First-principles data

an O vacancy near the interface of SiO2 on Si3N4 (1.4 Å into the amorphous SiO2 from interface 2, at a site bonded to 2 Si) was studied in HSE (remark: one site in one model; a metastable level; this method missed its lab check), where its (+2/+1) charge transition level above the VBM of amorphous Si3N4 equals 0.70 eV, its energy from the +2/+1 transition level up to the amorphous Si3N4 CBM equals 3.75 eV, its (+2/+1) charge transition level above the VBM of amorphous SiO2 equals 3.04 eV and its energy from the +2/+1 transition level up to the amorphous SiO2 CBM equals 4.44 eV.